First-principles data

Compound	Space group	Functional	Remark	Result	lab value
Mg-Pd-Cu compound Mg$_4$Pd$_3$Cu	R-3m	r2SCAN meta-GGA	-	calculated E$_{gap}$ 0.00 eV	-
strontium bismuth telluride (SrBi$_2$Te$_4$)	R-3m	r²SCAN+rVV10	-	mass density 6.72 g/cm^3; signed distance to the hull of all other phases (positive above) 39 meV/atom; crystal binding energy relative to isolated atoms 3.15 eV/atom	-
ordered Cs$_{0.5}$Rb$_{0.5}$O	P-62m	PBEsol, with the gap widened to HSE06's	-	ion-clamped dielectric constant (E$_g$ increased to the HSE06 value) 2.8; static permittivity ε$_s$ (HSE06-corrected band gap) 8.9	-
strontium platinum silicide (Sr$_3$Pt$_3$Si)	Pmmn	r2SCAN meta-GGA	-	ΔE$_f$ -0.90 eV/atom	-
Sc-Pt-Al compound ScPt$_5$Al$_2$	I4/mmm	r2SCAN meta-GGA	-	charge-current spin polarization P$_j$ (majority spin positive) 0.00 %; minimum plasma frequency over all directions 3.93 eV; largest principal value of the plasma frequency tensor 4.76 eV; ρ × λ 21.9 10⁻¹⁶ Ω m²; ρλ figure of merit along the optimum axis 17.5 10⁻¹⁶ Ω m²; ρ × λ (worst-case axis) 25.1 10⁻¹⁶ Ω m²	-
radium aluminum nitride (Ra$_3$Al$_3$N$_5$)	C2/c	r2SCAN meta-GGA	-	modulus of rigidity 28 GPa; elastic modulus 76 GPa	-
L10 MnIr	P4/mmm	r2SCAN meta-GGA	-	total magnetic moment per atom 0.00 Bohr magnetons per atom	-
ZrNbSi	Pnma	r2SCAN meta-GGA	-	total magnetic moment per atom 0.00 Bohr magnetons per atom	-
Al$_6$C$_3$N$_2$	R-3m	r2SCAN meta-GGA	-	total magnetic moment per atom 0.00 Bohr magnetons per atom	-
α-tungsten monoboride	I4$_1$/amd	r2SCAN meta-GGA	-	resistivity ρ at 300 K 14.9 μΩ·cm	WB (β, orthorhombic Bf CrB-type, Cmcm): resistivity = 25 μΩ cm
SnSb$_4$O$_{12}$(201)	Pbcn	r2SCAN meta-GGA	may be polar	γ$_{surf}$ 1.02 J m-2	-
Rb2CrO3	Cmce	r2SCAN meta-GGA	-	ΔE$_f$ -2.02 eV/atom	-